First-principles data

triclinic BaSbS2F (space group P-1) by r2SCAN+rVV10 -> ⟨V_Bader⟩(Ba) 24.0 Å^3, ⟨V_Bader⟩(Sb) 26.2 Å^3, ⟨V_Bader⟩(S) 30.4 Å^3, ⟨V_Bader⟩(F) 14.2 Å^3
orthorhombic GdZn2 (space group Imma) by r2SCAN meta-GGA (remark: metallic, and in good metals electrons carry most of the heat) -> ratio of bulk modulus to shear modulus 2.19, longitudinal speed of sound 3.64 km/s, speed of sound (transverse waves) 1.94 km/s, average sound velocity 2.17 km/s, characteristic Debye temperature Θ 238 K, lower limit of lattice thermal conductivity 0.57 W/m-K
orthorhombic Y3RhSn2 (space group Pnma) by r2SCAN meta-GGA -> density of states at the Fermi level 0.40 per eV per atom
MnFe2SnC (space group C2/m) by r2SCAN meta-GGA -> PDOS(EF) of manganese 3d orbitals per eV per atom of Mn 0.25, PDOS(EF) of iron 3d orbitals per eV per atom of Fe 0.46, PDOS(EF) of tin 5s orbitals per eV per atom of Sn 0.023, PDOS(EF) of tin 5p orbitals per eV per atom of Sn 0.12, PDOS(EF) of carbon 2p orbitals per eV per atom of C 0.054
monoclinic MnFe3Ga2 (space group C2/c) by r2SCAN meta-GGA -> μ_0M_s 1.54 T, Fermi-level spin polarization -11 %
monoclinic K2SrCd2S4 (space group C2/m) by r2SCAN+rVV10 -> minimum Cd–S interatomic distance 2.46 Å, minimum Sr–S interatomic distance 2.94 Å, minimum K–S interatomic distance 3.32 Å
monoclinic AuSb4 (space group P2_1/c), 121Sb Mössbauer spectroscopy by r2SCAN+rVV10 -> mean isomer shift δ with respect to InSb -2.45 mm/s
rhombohedral CaBi(BO3)2 (space group R-3) by HSE06 hybrid DFT -> maximum absolute site-projected moment within Bi spheres 0.13 Bohr magnetons, maximum absolute site-projected moment within O spheres 0.10 Bohr magnetons
monoclinic AcIrH4 (space group C2/c) by HSE06 hybrid DFT -> calculated energy band gap 2.24 eV
tetragonal Ru2TaIn (space group P4/mmm) by r2SCAN meta-GGA -> C11 359 GPa, C12 197 GPa, C13 142 GPa, C33 325 GPa, C44 106 GPa, C66 119 GPa
CsPb2PdBr8 (space group P-1) by r2SCAN+rVV10 -> calculated energy band gap 0.61 eV
cubic BaPdP (space group P2_13) by r2SCAN meta-GGA -> imaginary dielectric function ε2 (interband only) at 0.5 eV 52, imaginary dielectric function ε2 (interband only) at 0.75 eV 38, imaginary dielectric function ε2 (interband only) at 1 eV 14, imaginary dielectric function ε2 (interband only) at 1.25 eV 5.7, imaginary dielectric function ε2 (interband only) at 1.5 eV 4.8, imaginary dielectric function ε2 (interband only) at 2 eV 17
monoclinic Cs3Ge2BO7 (space group C2/c) by r2SCAN meta-GGA -> convex hull distance ΔE_hull 0.0 meV per atom, cohesion energy 4.85 eV per atom, mass per unit volume 4.67 g/cm³
orthorhombic TaNiPt6 (space group Fmmm) by r2SCAN meta-GGA -> Ta 5d orbital occupancy per atom 3.8, mean energy of the filled tantalum 5d states measured from the Fermi level -3.75 eV, Ni 3d orbital occupancy per atom 8.8, mean energy of the filled nickel 3d states measured from the Fermi level -1.87 eV, Pt 5d orbital occupancy per atom 8.9, mean energy of the filled platinum 5d states measured from the Fermi level -3.62 eV
tetragonal SrTiTaIr2 (space group I-4m2) by r2SCAN meta-GGA -> V/N 20.7 Å³/atom
triclinic CsPaH2Cl8 (space group P-1) by r2SCAN+rVV10 -> C11 19.8 GPa, C12 5.8 GPa, C13 8.4 GPa, C22 21.4 GPa, C23 4.9 GPa, C33 25.6 GPa